First-principles data

Fe2Ga2S5 (P-3m1), +2.4% uniaxial strain along [11-20]; r2SCAN+rVV10 (remark: not the ground state); mean transverse normal strain: -0.576 %
MgRuIrAl (F-43m); r2SCAN+SOC; formation energy: -0.49 eV per atom
tetragonal Cd<sub>4</sub>HgSeTe<sub>4</sub> (I-4, tetragonal), +2.4% uniaxial deformation along [110]; r2SCAN0+SOC; calculated min. direct gap: 1.731 eV; elastic strain energy: 2.140 meV per atom; applied uniaxial stress (σ > 0 for tension): 0.875 GPa
trigonal Ta<sub>2</sub>Nb<sub>2</sub>CN (P3m1, trigonal), +2% (0001) biaxial strain; PET-MAD-S 1.6 (machine-learned potential); lowest q = 0 optical phonon frequency ν<sub>opt</sub> (minus sign if imaginary): 48.34 cm^-1
Ga₃AlBi₃As (Pm); TM; DOS within ~0.2 eV of E<sub>F</sub>: 0.073 states/eV per atom
AlRuPdIn (F-43m); PET-OMat-S (machine-learned potential); aggregate compressional wave velocity V<sub>P</sub>: 4.766 km/s; isotropic aggregate V<sub>S</sub>: 2.094 km/s; Debye temperature from elastic constants: 281.0 K
rhombohedral AuSiAs (R3m, rhombohedral); r2SCAN; formation energy: -0.11 eV per atom
tetragonal Li<sub>2</sub>Be<sub>2</sub>PBi (P4mm, tetragonal); PET-OMat-S (machine-learned potential); arithmetic mean of the Voigt and Reuss shear moduli: 19.68 GPa; isotropic Young's modulus in the Voigt–Reuss–Hill (VRH) scheme: 52.05 GPa; elastic stiffness constant C<sub>11</sub>: 103.4 GPa; elastic stiffness constant C<sub>12</sub>: 17.70 GPa; elastic stiffness constant C<sub>13</sub>: 29.97 GPa; elastic stiffness constant C<sub>33</sub>: 78.51 GPa
tetragonal Sc<sub>2</sub>O<sub>2</sub>ClBr (P4mm, tetragonal); SOGGA (remark: doubtful); hole eff. mass (directional harmonic avg.): 0.921 mₑ
CdZn3Te4 (P-4m2), -0.8% biaxial strain in the (001) plane; MN15-L; calculated min. direct gap: 1.599 eV
triclinic MnPbF<sub>6</sub> (P-1, triclinic), keeping the MnSnF<sub>6</sub> lattice; HSE06; calculated E<sub>g</sub>: 4.13 eV
Ta5Ni (P2/m); r2SCAN; DOS within ~0.4 eV of E<sub>F</sub>: 0.969 states/eV per atom; maximum zone-centre phonon frequency ω<sub>max</sub> of the modelled cell: 194.0 cm^-1
tetragonal LaFeGe<sub>3</sub> (I4mm, tetragonal), -2.25% biaxial strain in (001), no Poisson relaxation; PBEsol; DOS within ~0.2 eV of E<sub>F</sub>: 0.460 states/eV per atom; elastic strain energy: 15.56 meV per atom; average in-plane stress (tensile positive): -6.422 GPa
monoclinic Zr<sub>3</sub>TiSe<sub>2</sub>Te<sub>6</sub> (P2/m, monoclinic), -1% (001) biaxial strain; LDA; DOS within ~0.4 eV of E<sub>F</sub>: 0.388 states/eV per atom
La2GaSi2 (P4/mbm); HSE06; arithmetic mean of the Voigt and Reuss shear moduli: 36.78 GPa; isotropic Young's modulus in the Voigt–Reuss–Hill (VRH) scheme: 91.84 GPa; elastic stiffness constant C<sub>11</sub>: 67.73 GPa; elastic stiffness constant C<sub>12</sub>: 44.64 GPa; elastic stiffness constant C<sub>13</sub>: 55.97 GPa; elastic stiffness constant C<sub>33</sub>: 141.2 GPa
rhombohedral Hg<sub>4</sub>ZnS<sub>3</sub>Se<sub>2</sub> (R3m, rhombohedral); PBEsol; lowest q = 0 optical phonon frequency ν<sub>opt</sub> (minus sign if imaginary): 17.81 cm^-1